First-principles data

Task: estimate the rev-vdW-DF2 result for an isolated sheet of alpha-PtO2 (P-3m1) (2 layers thick).
Answer: hole mass (harmonic mean over directions) 2.359 m_e